DFT results

the second transition state in the aqueous cleavage of the Ge-O bond of Ge(SiH3)3-OH (a cluster model of SiGe) by F⁻ (3 further explicit waters, etchant at 1 mol/L, associative path; at this point: H transfer) was studied in B3LYP-D4/C-PCM, where its d(Ge–O) for the bond to the leaving group equals 2.318 Å and its magnitude of the imaginary wavenumber equals 336 cm⁻¹. the fifth intermediate in the aqueous cleavage of the Ge-O bond of Ge(OH)3-OSiH3 (a cluster model of SiGe's oxide) by oxalic acid (3 further explicit waters, etchant at 1 mol/L, associative path; at this point: adduct) was studied in B3LYP-D4/C-PCM, where its d(Ge–O) for the bond to the leaving group equals 1.979 Å.